Relaxed structures from a DFT study of an adatom of Pt on free-standing monolayer 1T-HfSe2

They can include metastable forms and reference structures, such as a clean host or a free molecule. Learned potentials proposed many of the starting structures, and made any amorphous part.

A slab (Hf36PtSe72, charge +2), relaxed in r2SCAN+rVV10:
109
Lattice="22.5286 0 0 -11.2643 19.5103 0 0 0 19" pbc="T T F"
Se 5.611 1.064 7.741
Se 9.39 1.065 7.712
Se 13.169 1.064 7.742
Se 3.748 4.323 7.725
Se 7.506 4.319 7.7
Se 11.274 4.319 7.7
Se 15.032 4.323 7.727
Se 1.857 7.564 7.745
Se 5.625 7.578 7.702
Se 9.39 7.578 7.689
Se 13.155 7.578 7.703
Se 16.922 7.564 7.746
Se -3.743 10.825 7.733
Se -0.006 10.825 7.733
Se 3.749 10.835 7.716
Se 7.508 10.839 7.702
Se 11.272 10.839 7.702
Se 15.031 10.834 7.716
Se -5.629 14.091 7.731
Se -1.874 14.081 7.726
Se 1.88 14.091 7.731
Se 5.637 14.108 7.743
Se 9.39 14.092 7.726
Se 13.143 14.108 7.743
Se -3.76 17.328 7.729
Se 0.012 17.328 7.729
Se 1.823 1.052 7.838
Se 16.956 1.052 7.839
Se -0.047 4.291 7.841
Se 18.827 4.291 7.842
Se -1.875 7.556 7.777
Se -7.527 17.345 7.773
Se 3.778 17.345 7.773
Se 7.52 17.395 7.839
Se 11.259 17.395 7.839
Se 20.654 1.077 7.858
Hf 5.655 3.241 9.285
Hf 9.39 3.244 9.256
Hf 13.125 3.241 9.286
Hf 1.925 3.268 9.286
Hf 16.855 3.268 9.288
Hf 0.009 6.502 9.348
Hf 3.765 6.513 9.288
Hf 7.517 6.497 9.252
Hf 11.263 6.497 9.253
Hf 15.014 6.512 9.289
Hf 18.771 6.502 9.348
Hf -1.874 9.746 9.308
Hf 5.636 9.745 9.26
Hf 9.39 9.742 9.252
Hf 13.144 9.745 9.26
Hf -5.626 9.753 9.282
Hf 1.878 9.753 9.281
Hf -7.5 12.997 9.279
Hf -3.749 12.998 9.286
Hf 0 12.998 9.286
Hf 3.751 12.997 9.279
Hf 7.5 12.981 9.287
Hf 11.279 12.981 9.286
Hf -5.628 16.248 9.303
Hf -1.874 16.247 9.284
Hf 1.88 16.249 9.304
Hf 5.631 16.241 9.344
Hf 9.39 16.198 9.286
Hf 13.149 16.241 9.344
Hf -7.497 19.502 9.342
Hf -3.748 19.496 9.276
Hf -0.001 19.496 9.277
Hf 3.748 19.502 9.343
Hf 20.654 3.238 9.476
Hf 7.518 19.505 9.473
Hf 11.262 19.505 9.472
Se 7.526 2.16 10.833
Se 11.254 2.16 10.833
Se 5.651 5.418 10.826
Se 9.39 5.413 10.811
Se 13.129 5.418 10.827
Se 3.767 8.673 10.837
Se 7.516 8.66 10.812
Se 11.264 8.66 10.812
Se 15.013 8.673 10.837
Se -5.63 11.915 10.844
Se 1.881 11.914 10.844
Se 5.631 11.902 10.836
Se 9.39 11.895 10.826
Se 13.149 11.902 10.836
Se -1.875 18.419 10.84
Se 3.795 2.177 10.871
Se 14.985 2.177 10.872
Se -1.874 5.444 10.947
Se 1.917 5.433 10.873
Se 16.863 5.433 10.874
Se -3.761 8.683 10.874
Se 0.012 8.683 10.873
Se -1.874 11.922 10.853
Se -7.493 15.148 10.87
Se 3.745 15.148 10.87
Se 7.51 15.123 10.872
Se 11.27 15.124 10.872
Se -3.746 15.163 10.85
Se -0.003 15.163 10.85
Se -9.354 18.399 10.942
Se -5.607 18.416 10.868
Se 1.858 18.415 10.869
Se 5.605 18.399 10.942
Se 0.219 2.281 11.086
Se 18.562 2.28 11.087
Se 9.39 18.168 11.088
Pt 20.655 1.073 11.311

A slab (Hf36PtSe72, charge +2, net moment 2 μB), relaxed in r2SCAN+rVV10:
109
Lattice="22.5286 0 0 -11.2643 19.5103 0 0 0 19" pbc="T T F"
Se 5.611 1.073 7.744
Se 9.388 1.075 7.718
Se 13.165 1.073 7.744
Se 3.751 4.332 7.725
Se 7.506 4.328 7.708
Se 11.27 4.328 7.708
Se 15.025 4.332 7.724
Se 1.859 7.572 7.744
Se 5.626 7.585 7.708
Se 9.388 7.586 7.699
Se 13.151 7.585 7.708
Se 16.918 7.572 7.744
Se -3.745 10.833 7.732
Se -0.007 10.833 7.732
Se 3.749 10.842 7.719
Se 7.508 10.845 7.708
Se 11.269 10.845 7.708
Se 15.027 10.842 7.719
Se -5.631 14.099 7.732
Se -1.876 14.09 7.726
Se 1.879 14.099 7.731
Se 5.636 14.114 7.744
Se 9.388 14.095 7.724
Se 13.141 14.114 7.744
Se -3.762 17.337 7.732
Se 0.01 17.337 7.731
Se 1.824 1.059 7.833
Se 16.952 1.059 7.832
Se 20.653 1.083 7.849
Se -0.046 4.299 7.833
Se 18.823 4.3 7.833
Se -1.876 7.564 7.772
Se -7.527 17.352 7.772
Se 3.775 17.352 7.772
Se 7.518 17.4 7.833
Se 11.259 17.401 7.833
Hf 3.767 -0.002 9.342
Hf 15.009 -0.001 9.341
Hf 5.655 3.249 9.291
Hf 13.12 3.249 9.29
Hf 1.928 3.279 9.279
Hf 9.388 3.252 9.265
Hf 16.848 3.279 9.277
Hf -3.758 6.512 9.341
Hf 0.006 6.512 9.342
Hf 3.765 6.523 9.291
Hf 7.515 6.505 9.263
Hf 11.261 6.505 9.262
Hf 15.011 6.523 9.29
Hf 9.388 9.749 9.263
Hf -5.627 9.761 9.281
Hf -1.876 9.756 9.305
Hf 1.875 9.761 9.281
Hf 5.634 9.753 9.265
Hf 13.142 9.754 9.265
Hf -7.5 13.005 9.281
Hf -3.751 13.007 9.286
Hf -0.001 13.007 9.286
Hf 3.748 13.005 9.281
Hf 7.497 12.988 9.29
Hf 11.278 12.987 9.29
Hf -9.379 16.247 9.341
Hf 5.627 16.249 9.341
Hf 9.388 16.2 9.278
Hf -5.629 16.256 9.305
Hf -1.876 16.255 9.286
Hf 1.877 16.257 9.304
Hf -3.749 19.503 9.281
Hf -0.003 19.503 9.28
Hf -0.001 0 9.46
Hf 18.778 0 9.458
Hf -1.876 3.247 9.459
Se 7.523 2.167 10.839
Se 11.254 2.167 10.839
Se 5.647 5.426 10.831
Se 9.388 5.421 10.82
Se 13.13 5.426 10.831
Se 3.762 8.68 10.839
Se 7.513 8.669 10.82
Se 11.264 8.669 10.82
Se 15.014 8.68 10.839
Se -5.631 11.922 10.844
Se 1.879 11.922 10.844
Se 5.628 11.912 10.839
Se 9.388 11.907 10.831
Se 13.148 11.912 10.839
Se -1.876 18.426 10.844
Se 3.788 2.185 10.87
Se 14.989 2.186 10.87
Se -1.876 5.449 10.938
Se 1.911 5.437 10.87
Se 16.866 5.437 10.87
Se -3.761 8.688 10.87
Se 0.009 8.688 10.87
Se -1.876 11.928 10.851
Se 7.511 15.137 10.87
Se 11.265 15.137 10.87
Se -7.496 15.157 10.87
Se -3.748 15.17 10.851
Se -0.004 15.17 10.851
Se 3.744 15.158 10.87
Se -9.359 18.41 10.938
Se -5.611 18.423 10.87
Se 1.859 18.423 10.87
Se 5.607 18.411 10.938
Se 0.214 2.29 11.081
Se 18.562 2.29 11.081
Se 9.388 18.18 11.081
Pt 20.652 1.083 11.302

A slab (Hf36PtSe72, charge +2), relaxed in r2SCAN+rVV10:
109
Lattice="22.5286 0 0 -11.2643 19.5103 0 0 0 19" pbc="T T F"
Se 11.266 17.122 7.553
Se 9.38 13.994 7.724
Se 13.15 13.993 7.721
Se 1.913 1.2 7.798
Se 20.621 1.2 7.796
Se -1.876 7.591 7.835
Se 1.882 7.59 7.842
Se 16.879 7.574 7.846
Se -3.76 10.835 7.799
Se 0.004 10.85 7.799
Se 3.766 10.834 7.807
Se 7.514 10.796 7.807
Se 11.264 10.763 7.799
Se 15.015 10.797 7.799
Se -5.632 14.083 7.769
Se -1.875 14.11 7.787
Se 1.882 14.11 7.789
Se 5.638 14.083 7.774
Se -7.508 17.368 7.773
Se -3.749 17.379 7.807
Se 0.003 17.375 7.825
Se 3.755 17.378 7.808
Se 7.515 17.368 7.777
Se 5.642 1.131 7.864
Se 9.385 1.099 7.875
Se 13.147 1.099 7.873
Se 16.89 1.13 7.86
Se 0.006 4.32 7.94
Se 3.733 4.339 7.935
Se 7.494 4.323 7.907
Se 11.265 4.315 7.893
Se 15.035 4.323 7.9
Se 18.794 4.343 7.924
Se 9.383 7.542 7.867
Se 13.143 7.542 7.862
Se 5.649 7.571 7.857
Hf 11.267 19.345 8.821
Hf 9.377 16.135 9.231
Hf 13.159 16.135 9.228
Hf 3.793 0.006 9.345
Hf 18.737 0.009 9.343
Hf 11.267 12.933 9.318
Hf -3.745 13.01 9.334
Hf 0.002 13.018 9.345
Hf 3.748 13.009 9.339
Hf 7.495 12.961 9.337
Hf 15.038 12.96 9.33
Hf -5.616 16.241 9.313
Hf 5.619 16.241 9.316
Hf 7.523 -0.001 9.416
Hf 11.266 -0.001 9.424
Hf 15.009 -0.001 9.414
Hf -3.767 6.548 9.409
Hf 3.77 6.545 9.419
Hf 11.266 6.492 9.441
Hf 15.012 6.505 9.449
Hf -0.002 6.563 9.413
Hf 9.389 9.725 9.395
Hf 13.143 9.726 9.389
Hf -5.628 9.754 9.377
Hf -1.877 9.784 9.362
Hf 1.878 9.781 9.367
Hf 5.631 9.754 9.387
Hf -1.873 16.257 9.359
Hf 1.876 16.257 9.361
Hf -1.896 3.324 9.51
Hf 1.889 3.321 9.525
Hf 5.649 3.27 9.497
Hf 9.389 3.252 9.462
Hf 13.137 3.253 9.459
Hf 16.876 3.272 9.488
Hf 7.52 6.502 9.458
Se 11.268 15.145 10.816
Se -9.42 18.313 10.831
Se 9.426 18.322 10.832
Se -3.75 8.717 10.949
Se 0 8.727 10.947
Se -5.63 11.942 10.91
Se 5.633 11.943 10.918
Se 9.391 11.923 10.906
Se 13.144 11.921 10.903
Se -1.878 11.952 10.91
Se 1.881 11.953 10.914
Se -7.535 15.167 10.853
Se -3.772 15.178 10.899
Se 0.002 15.18 10.915
Se 3.777 15.181 10.902
Se 7.541 15.171 10.857
Se -5.676 18.394 10.92
Se 5.681 18.397 10.921
Se 3.728 2.113 10.992
Se 7.506 2.14 11.014
Se 11.268 2.147 11.005
Se 15.028 2.143 11.01
Se 18.806 2.119 10.987
Se 5.619 5.441 11.014
Se 9.389 5.415 11.012
Se 13.145 5.416 11.008
Se 16.911 5.443 11.005
Se -1.9 5.523 11.001
Se 1.893 5.517 11.01
Se 3.75 8.714 10.957
Se 7.504 8.69 10.97
Se 11.268 8.673 10.968
Se 15.029 8.69 10.962
Se -1.888 18.404 10.96
Se 1.893 18.405 10.96
Pt 0.009 0.442 11.25
Se -0.014 2.767 11.447

A slab (Hf36PtSe72, charge +2), relaxed in r2SCAN+rVV10:
109
Lattice="22.5286 0 0 -11.2643 19.5103 0 0 0 19" pbc="T T F"
Se 5.613 1.078 7.746
Se 9.39 1.08 7.717
Se 13.168 1.078 7.742
Se 3.75 4.337 7.725
Se 7.508 4.335 7.7
Se 11.273 4.336 7.7
Se 15.031 4.338 7.722
Se 1.86 7.581 7.738
Se 5.628 7.594 7.698
Se 9.393 7.597 7.689
Se 13.156 7.596 7.702
Se 16.923 7.582 7.744
Se -3.744 10.844 7.734
Se -0.007 10.843 7.73
Se 3.751 10.853 7.711
Se 7.511 10.856 7.701
Se 11.274 10.859 7.706
Se 15.032 10.855 7.721
Se -5.63 14.109 7.739
Se -1.876 14.099 7.73
Se 1.879 14.109 7.731
Se 5.638 14.126 7.743
Se 9.392 14.109 7.729
Se -3.761 17.344 7.737
Se 0.01 17.344 7.733
Se 1.825 1.067 7.844
Se 16.958 1.064 7.836
Se -0.044 4.304 7.838
Se 18.827 4.307 7.835
Se -1.874 7.573 7.772
Se 13.145 14.127 7.752
Se -7.526 17.361 7.781
Se 3.777 17.36 7.774
Se 7.521 17.412 7.84
Se 11.262 17.409 7.844
Se 20.659 1.091 7.857
Hf 7.516 6.513 9.25
Hf 3.769 0.008 9.35
Hf 7.518 0.002 9.283
Hf 11.264 0.002 9.281
Hf 15.014 0.01 9.342
Hf 1.93 3.287 9.287
Hf 5.658 3.258 9.287
Hf 9.393 3.261 9.259
Hf 13.128 3.257 9.284
Hf 16.859 3.284 9.28
Hf -3.755 6.518 9.342
Hf 0.01 6.52 9.34
Hf 3.768 6.531 9.282
Hf 11.264 6.513 9.253
Hf 15.015 6.528 9.284
Hf -5.624 9.769 9.283
Hf -1.872 9.764 9.304
Hf 1.879 9.77 9.274
Hf 5.638 9.764 9.255
Hf 9.39 9.758 9.254
Hf 13.145 9.762 9.263
Hf -7.498 13.015 9.289
Hf -3.748 13.016 9.292
Hf 0.003 13.017 9.286
Hf 3.752 13.014 9.278
Hf 7.502 13 9.288
Hf 11.279 12.998 9.292
Hf 9.391 16.216 9.289
Hf -5.626 16.266 9.313
Hf -1.872 16.264 9.291
Hf 1.883 16.267 9.306
Hf 5.633 16.258 9.344
Hf -9.379 16.259 9.353
Hf -0.001 0.011 9.475
Hf 18.784 0.011 9.476
Hf -1.872 3.254 9.47
Se 7.527 2.18 10.837
Se 11.256 2.179 10.834
Se 5.653 5.439 10.824
Se 9.392 5.432 10.811
Se 13.133 5.435 10.824
Se 3.768 8.69 10.831
Se 7.516 8.677 10.81
Se 11.266 8.677 10.813
Se 15.016 8.686 10.837
Se -5.627 11.929 10.85
Se 1.884 11.929 10.841
Se 5.631 11.916 10.833
Se 9.39 11.913 10.829
Se 13.149 11.918 10.842
Se -1.871 18.437 10.846
Se 3.797 2.197 10.874
Se 14.986 2.196 10.868
Se 16.868 5.445 10.87
Se -1.869 5.463 10.941
Se 1.918 5.453 10.869
Se -3.757 8.697 10.871
Se 0.016 8.699 10.867
Se -1.871 11.936 10.853
Se 7.51 15.138 10.873
Se 11.267 15.144 10.879
Se -7.492 15.166 10.879
Se -3.743 15.179 10.858
Se 0 15.178 10.853
Se 3.747 15.164 10.87
Se -9.35 18.421 10.949
Se -5.604 18.435 10.877
Se 1.862 18.433 10.87
Se 5.608 18.418 10.944
Se 0.224 2.307 11.099
Se 18.566 2.295 11.076
Se 9.386 18.19 11.085
Pt 20.668 1.099 11.311

A slab (Hf36PtSe72), relaxed in r2SCAN+rVV10:
109
Lattice="22.5286 0 0 -11.2643 19.5103 0 0 0 19" pbc="T T F"
Se 9.388 1.063 7.719
Se 3.736 4.326 7.739
Se 7.501 4.323 7.69
Se 11.275 4.323 7.687
Se 15.04 4.326 7.732
Se 5.617 7.586 7.689
Se 9.388 7.588 7.666
Se 13.16 7.587 7.686
Se 3.736 10.851 7.718
Se 7.504 10.854 7.686
Se 11.273 10.855 7.686
Se 15.041 10.852 7.718
Se -1.876 14.092 7.748
Se 1.874 14.103 7.75
Se 9.389 14.114 7.73
Se 5.606 1.064 7.756
Se 13.17 1.062 7.753
Se -1.874 7.566 7.803
Se 1.846 7.575 7.757
Se 16.932 7.577 7.754
Se -3.741 10.838 7.752
Se -0.01 10.838 7.751
Se -5.626 14.104 7.751
Se 5.627 14.127 7.751
Se 13.15 14.127 7.753
Se -3.761 17.335 7.751
Se 0.009 17.335 7.75
Se -7.526 17.356 7.802
Se 3.775 17.355 7.799
Se 1.819 1.056 7.872
Se 16.956 1.054 7.866
Se 20.654 1.085 7.899
Se -0.053 4.3 7.871
Se 18.833 4.302 7.868
Se 7.513 17.41 7.865
Se 11.265 17.412 7.868
Hf 9.39 3.254 9.242
Hf 7.513 6.505 9.227
Hf 11.265 6.505 9.224
Hf 5.635 9.756 9.241
Hf 9.389 9.754 9.224
Hf 13.144 9.754 9.24
Hf 7.513 -0.001 9.293
Hf 11.265 -0.001 9.292
Hf 5.646 3.25 9.283
Hf 13.135 3.25 9.277
Hf 1.905 3.268 9.318
Hf 16.878 3.264 9.309
Hf 3.759 6.516 9.283
Hf 15.019 6.513 9.278
Hf -5.629 9.758 9.293
Hf -1.876 9.753 9.325
Hf 1.878 9.76 9.293
Hf -7.504 13.008 9.292
Hf -3.751 13.009 9.307
Hf 0.001 13.009 9.306
Hf 3.753 13.009 9.29
Hf 7.501 13 9.275
Hf 11.275 12.998 9.277
Hf 9.389 16.229 9.306
Hf -5.634 16.262 9.325
Hf -1.875 16.259 9.306
Hf 1.882 16.262 9.323
Hf 3.76 0.007 9.371
Hf 15.02 0.008 9.368
Hf 0.008 6.505 9.372
Hf 18.769 6.503 9.37
Hf 5.637 16.256 9.367
Hf 13.139 16.252 9.367
Hf 18.794 0.008 9.525
Hf 22.52 0.008 9.532
Hf 20.656 3.236 9.529
Se 7.531 2.181 10.828
Se 11.248 2.182 10.825
Se 5.659 5.435 10.814
Se 9.39 5.429 10.786
Se 13.121 5.434 10.81
Se 3.778 8.685 10.828
Se 7.519 8.67 10.786
Se 11.259 8.668 10.784
Se 15 8.683 10.825
Se 5.636 11.903 10.824
Se 9.388 11.898 10.808
Se 13.141 11.902 10.825
Se 3.812 2.196 10.885
Se 14.967 2.196 10.879
Se 1.93 5.456 10.886
Se 16.847 5.453 10.88
Se -3.766 8.698 10.886
Se 0.015 8.698 10.887
Se -5.635 11.922 10.855
Se -1.875 11.932 10.868
Se 1.884 11.923 10.854
Se 7.508 15.115 10.877
Se 11.268 15.115 10.878
Se -7.493 15.152 10.885
Se -3.747 15.172 10.868
Se -0.004 15.172 10.867
Se 3.741 15.152 10.883
Se -5.602 18.426 10.887
Se -1.875 18.432 10.854
Se 1.851 18.426 10.884
Se -1.876 5.468 10.974
Se -9.343 18.402 10.973
Se 5.592 18.403 10.97
Se 0.229 2.301 11.109
Se 18.549 2.298 11.1
Se 9.385 18.164 11.102
Pt 20.656 1.084 11.334

A slab (Hf36PtSe72), relaxed in r2SCAN+rVV10:
109
Lattice="22.5286 0 0 -11.2643 19.5103 0 0 0 19" pbc="T T F"
Se 5.651 1.089 7.585
Se 9.406 1.087 7.591
Se 1.959 1.159 7.582
Se 11.298 4.346 7.617
Se 3.781 4.369 7.575
Se 7.537 4.352 7.576
Se 1.845 7.581 7.628
Se 5.642 7.602 7.586
Se 9.412 7.612 7.615
Se -0.029 10.831 7.629
Se 3.745 10.849 7.616
Se 7.516 10.849 7.639
Se -5.652 14.083 7.647
Se -1.893 14.083 7.621
Se 1.868 14.099 7.632
Se -3.758 17.334 7.604
Se 0.012 17.339 7.619
Se 13.172 1.084 7.656
Se 15.055 4.331 7.693
Se -1.901 7.56 7.691
Se 13.168 7.603 7.656
Se 16.916 7.575 7.697
Se -3.764 10.826 7.657
Se 11.273 10.879 7.681
Se 15.018 10.853 7.673
Se 5.636 14.126 7.693
Se 13.109 14.126 7.718
Se -7.542 17.331 7.662
Se 3.785 17.347 7.7
Se 20.582 1.089 7.799
Se -0.077 4.288 7.751
Se 18.827 4.281 7.82
Se 9.364 14.122 7.78
Se 11.158 17.331 7.838
Se 17.002 1.03 7.862
Se 7.554 17.413 7.908
Hf 7.55 0.006 9.14
Hf 0.171 0.058 9.069
Hf 1.96 3.349 9.135
Hf 5.68 3.266 9.14
Hf 9.412 3.261 9.141
Hf 7.527 6.511 9.145
Hf 3.778 6.553 9.148
Hf 3.83 0.018 9.185
Hf 11.29 0.002 9.173
Hf 13.153 3.252 9.212
Hf -0.021 6.495 9.232
Hf 11.279 6.508 9.18
Hf 15.032 6.5 9.24
Hf -5.626 9.741 9.232
Hf -1.89 9.747 9.222
Hf 1.858 9.754 9.162
Hf 5.631 9.764 9.163
Hf 9.391 9.751 9.203
Hf 13.147 9.753 9.222
Hf -7.507 13.003 9.229
Hf -3.757 13.005 9.199
Hf -0.009 13.005 9.177
Hf 3.732 13.002 9.184
Hf 7.481 12.976 9.245
Hf -5.627 16.263 9.176
Hf -1.878 16.257 9.167
Hf 1.862 16.268 9.207
Hf 15.043 0.016 9.269
Hf 16.9 3.238 9.287
Hf 18.778 6.465 9.295
Hf 11.266 12.996 9.296
Hf -9.372 16.259 9.308
Hf 5.587 16.254 9.311
Hf 9.32 16.187 9.442
Hf 20.682 3.135 9.493
Hf 7.597 19.463 9.637
Se 3.815 2.205 10.704
Se 7.527 2.177 10.697
Se 11.242 2.17 10.731
Se 1.936 5.448 10.739
Se 5.651 5.432 10.693
Se 9.383 5.419 10.711
Se 3.751 8.673 10.72
Se 7.498 8.66 10.725
Se 1.858 11.914 10.735
Se -3.75 15.186 10.737
Se -0.024 15.168 10.74
Se -5.598 18.442 10.727
Se -1.888 18.431 10.716
Se 14.965 2.178 10.823
Se 13.122 5.425 10.765
Se 16.868 5.449 10.839
Se -3.757 8.701 10.803
Se 0.015 8.688 10.763
Se 11.258 8.661 10.758
Se 15.013 8.682 10.788
Se -5.628 11.939 10.774
Se -1.879 11.933 10.754
Se 5.582 11.878 10.76
Se 9.368 11.887 10.801
Se 13.16 11.913 10.807
Se 3.692 15.137 10.795
Se -7.47 15.19 10.796
Se 1.817 18.415 10.771
Se -9.34 18.502 10.758
Se -1.857 5.477 10.867
Se 7.4 15.045 10.889
Se 11.311 15.152 10.885
Se 5.475 18.384 10.921
Se 18.663 2.262 11.02
Se 0.207 2.432 10.999
Pt 21.242 0.514 11.081
Se 8.867 17.951 11.425

A slab (Hf36PtSe72), relaxed in r2SCAN+rVV10:
109
Lattice="22.5286 0 0 -11.2643 19.5103 0 0 0 19" pbc="T T F"
Se 5.628 1.1 7.7
Se 9.395 1.087 7.695
Se 13.168 1.08 7.744
Se 1.93 1.204 7.718
Se 7.515 4.339 7.696
Se 11.284 4.329 7.709
Se 3.759 4.371 7.739
Se 1.85 7.577 7.733
Se 5.639 7.595 7.693
Se 9.397 7.586 7.695
Se 13.158 7.579 7.712
Se 16.913 7.568 7.746
Se -3.755 10.825 7.705
Se -0.018 10.835 7.702
Se 3.746 10.845 7.697
Se 7.508 10.832 7.699
Se 11.265 10.84 7.707
Se 15.019 10.834 7.702
Se -5.64 14.085 7.684
Se -1.884 14.093 7.685
Se 1.872 14.107 7.704
Se 5.628 14.121 7.741
Se 13.122 14.091 7.713
Se 11.178 17.244 7.743
Se -7.527 17.349 7.706
Se -3.753 17.35 7.68
Se 0.013 17.348 7.703
Se 20.577 1.123 7.831
Se 15.048 4.32 7.763
Se -1.883 7.56 7.762
Se 9.357 14.076 7.761
Se 3.778 17.359 7.766
Se 16.989 1.044 7.912
Se -0.058 4.277 7.888
Se 18.85 4.275 7.907
Se 7.536 17.42 7.906
Hf -11.136 19.448 9
Hf 7.537 0.005 9.24
Hf 1.862 9.765 9.249
Hf 5.627 9.758 9.249
Hf -3.755 13.005 9.245
Hf -0.006 13.009 9.246
Hf 15.028 12.983 9.248
Hf -5.626 16.256 9.223
Hf -1.876 16.26 9.243
Hf 3.805 0.004 9.286
Hf 11.288 0.003 9.269
Hf 13.156 3.247 9.297
Hf 5.664 3.266 9.275
Hf 9.405 3.256 9.251
Hf 1.937 3.362 9.345
Hf -0.026 6.519 9.337
Hf 7.524 6.508 9.253
Hf 11.277 6.497 9.258
Hf 15.031 6.494 9.298
Hf 18.776 6.462 9.35
Hf 3.775 6.553 9.269
Hf 9.39 9.742 9.259
Hf 13.147 9.74 9.259
Hf 16.906 9.733 9.273
Hf -1.893 9.754 9.284
Hf 3.737 13.012 9.253
Hf 7.477 12.966 9.281
Hf 11.267 12.975 9.292
Hf -9.365 16.218 9.298
Hf 1.869 16.272 9.284
Hf 5.601 16.269 9.348
Hf 15.054 0.018 9.35
Hf 16.91 3.242 9.353
Hf 9.319 16.156 9.377
Hf -1.808 3.146 9.629
Hf 7.631 19.494 9.643
Se 3.806 2.166 10.841
Se 7.525 2.165 10.813
Se 11.248 2.167 10.828
Se 5.652 5.438 10.819
Se 9.389 5.421 10.811
Se 13.128 5.427 10.839
Se 0.005 8.713 10.85
Se 3.755 8.702 10.82
Se 7.506 8.671 10.809
Se 11.264 8.667 10.815
Se 15.013 8.685 10.832
Se -5.635 11.938 10.81
Se -1.885 11.941 10.813
Se 1.861 11.93 10.811
Se 5.601 11.901 10.825
Se 9.38 11.895 10.831
Se 13.154 11.912 10.824
Se -7.489 15.173 10.816
Se -3.761 15.179 10.793
Se -0.021 15.171 10.813
Se -9.41 18.45 10.766
Se -5.619 18.415 10.809
Se -1.893 18.423 10.805
Se 14.975 2.177 10.901
Se 1.932 5.508 10.883
Se 16.867 5.453 10.901
Se -3.766 8.714 10.856
Se 3.716 15.148 10.855
Se 7.449 15.076 10.9
Se 11.296 15.136 10.86
Se 1.832 18.415 10.855
Se -1.885 5.519 10.956
Se 5.532 18.384 10.963
Pt 21.397 0.631 11.055
Se 18.658 2.238 11.082
Se 0.179 2.64 11.279
Se 9.032 18.02 11.32

A slab (Hf36PtSe72), relaxed in r2SCAN+rVV10:
109
Lattice="22.5286 0 0 -11.2643 19.5103 0 0 0 19" pbc="T T F"
Se 5.648 1.09 7.594
Se 9.402 1.088 7.6
Se 1.959 1.162 7.587
Se 11.295 4.345 7.625
Se 3.778 4.369 7.585
Se 7.534 4.352 7.585
Se 1.843 7.582 7.633
Se 5.64 7.601 7.592
Se 9.409 7.61 7.62
Se -0.031 10.831 7.634
Se 3.742 10.849 7.62
Se 7.513 10.847 7.641
Se -5.654 14.085 7.65
Se -1.895 14.085 7.626
Se 1.865 14.1 7.636
Se -3.761 17.337 7.611
Se 0.009 17.341 7.624
Se 13.169 1.085 7.663
Se 15.051 4.331 7.699
Se -1.903 7.561 7.695
Se 13.165 7.602 7.661
Se 16.913 7.576 7.701
Se -3.766 10.828 7.661
Se 11.27 10.877 7.682
Se 15.015 10.853 7.675
Se 5.632 14.125 7.693
Se 13.108 14.126 7.717
Se -7.543 17.334 7.666
Se 3.782 17.349 7.702
Se 20.581 1.093 7.798
Se -0.078 4.289 7.755
Se 18.825 4.282 7.825
Se 9.361 14.121 7.775
Se 11.156 17.331 7.833
Se 16.999 1.033 7.864
Se 7.551 17.414 7.904
Hf 7.549 0.007 9.149
Hf 0.169 0.057 9.065
Hf 5.676 3.268 9.148
Hf 1.953 3.35 9.146
Hf 3.83 0.021 9.193
Hf 11.288 0.004 9.18
Hf 9.409 3.262 9.152
Hf 13.15 3.254 9.22
Hf -0.024 6.496 9.237
Hf 7.524 6.512 9.152
Hf 11.276 6.508 9.186
Hf 15.03 6.501 9.245
Hf 3.774 6.553 9.154
Hf -1.893 9.748 9.226
Hf 16.9 9.742 9.235
Hf 1.854 9.754 9.168
Hf 5.628 9.763 9.167
Hf 9.389 9.75 9.206
Hf 13.145 9.754 9.224
Hf -7.509 13.004 9.23
Hf -3.76 13.005 9.202
Hf -0.011 13.006 9.181
Hf 3.729 13.001 9.187
Hf 7.478 12.975 9.244
Hf -5.63 16.263 9.18
Hf -1.882 16.258 9.172
Hf 1.859 16.269 9.21
Hf 15.042 0.018 9.273
Hf 16.898 3.24 9.291
Hf 18.776 6.467 9.299
Hf 11.264 12.996 9.292
Hf -9.374 16.26 9.307
Hf 5.582 16.255 9.308
Hf 9.315 16.186 9.435
Hf 20.679 3.138 9.495
Hf 7.596 19.466 9.635
Se 3.811 2.204 10.713
Se 7.524 2.177 10.706
Se 11.241 2.17 10.74
Se 5.648 5.433 10.701
Se 9.381 5.421 10.719
Se 1.932 5.451 10.746
Se 3.749 8.675 10.726
Se 7.496 8.662 10.729
Se 1.856 11.917 10.739
Se -3.753 15.187 10.741
Se -0.025 15.169 10.744
Se -5.602 18.441 10.734
Se -1.89 18.43 10.724
Se 14.964 2.178 10.828
Se 13.12 5.426 10.771
Se 16.866 5.45 10.843
Se -3.76 8.703 10.807
Se 0.012 8.69 10.768
Se 11.256 8.664 10.762
Se 15.01 8.684 10.791
Se -5.632 11.941 10.777
Se -1.882 11.935 10.758
Se 5.581 11.881 10.762
Se 9.366 11.889 10.801
Se 13.155 11.915 10.807
Se 3.692 15.139 10.796
Se -7.475 15.191 10.797
Se 1.816 18.415 10.776
Se -9.349 18.501 10.759
Se -1.861 5.479 10.87
Se 7.4 15.048 10.886
Se 11.306 15.152 10.88
Se 5.477 18.383 10.92
Se 18.663 2.26 11.022
Se 0.204 2.44 11.009
Pt 21.243 0.522 11.078
Se 8.876 17.955 11.415
